DFT results

Cu2O5Tm2 (No. 33) by r2SCAN shifted to the HSE06 gap -> refractive index n (λ → ∞) 1.97, optical dielectric constant 3.89, index of refraction at 589 nm 2.02, long-wavelength Δn 0.086, refractive-index anisotropy at 589 nm 0.104, V-number 25
Aurivillius-phase barium bismuth tantalate (No. 139) by r2SCAN shifted to the HSE06 gap with spin–orbit coupling -> refractive index n (λ → ∞) 2.30, optical dielectric constant 5.29, index of refraction at 589 nm 2.38, long-wavelength Δn 0.068, refractive-index anisotropy at 589 nm 0.075, V-number 21